Calculations on TaTiCo2 (space group Pmmm) (Pmmm order) with r2SCAN yield a V/N of 14 Å³/atom.
Calculations on WPt3 (space group R-3m) with PBEsol yield a V/N of 15 Å³/atom.